First-principles data

compound & symmetry & system & theory & remark & result \\
\hline
Mg2Sc3Pd4 & P-3m1 & (10-10) surface, 7.9 Å film & hybrid DFT (HSE06) & - & mean density of states in a window of roughly ±0.2 eV centred on E$_{F}$ 0.542 states/eV per atom \\
MgPd$_{3}$P & P2$_{1}$/m & - & r2SCAN+rVV10 & - & mean density of states in a window of roughly ±0.2 eV centred on E$_{F}$ 0.393 states/eV per atom \\
Ti4NiGaN2 & P-6m2 & - & hybrid DFT (HSE06) & - & mean density of states in a window of roughly ±0.2 eV centred on E$_{F}$ 0.440 states/eV per atom \\
V$_{2}$WMo$_{2}$ (10$\bar{1}$1) & R$\bar{3}$m & 10.8-Å-thick slab & DFT (r2SCAN) & - & mean density of states in a window of roughly ±0.2 eV centred on E$_{F}$ 0.796 states/eV per atom \\
AuSn$_{3}$Sb (010) & P2$_{1}$/c & 4.5-Å-thick slab & DFT (PBEsol) & doubtful & mean density of states in a window of roughly ±0.2 eV centred on E$_{F}$ 0.231 states/eV per atom \\
WCr$_{8}$ (110) & I4/mmm & 6.1-Å-thick slab & r2SCAN+rVV10 & - & mean density of states in a window of roughly ±0.2 eV centred on E$_{F}$ 1.066 states/eV per atom \\
Si5CGe4 & Cm & (010) surface, 5.6 Å film & DFT (LDA) & - & mean density of states in a window of roughly ±0.2 eV centred on E$_{F}$ 0.226 states/eV per atom \\
CoNiCu$_{2}$ (11$\bar{2}$0) & P$\bar{6}$m2 & 6.2-Å-thick slab & hybrid DFT (HSE06) & doubtful: the cells may be in different spin or electronic states, so their differences needn't come from the stated change & mean density of states in a window of roughly ±0.2 eV centred on E$_{F}$ 0.285 states/eV per atom; spin polarisation in the vicinity of the Fermi level -16.90 %; maximum site-projected spin moment 2.087 Bohr magnetons \\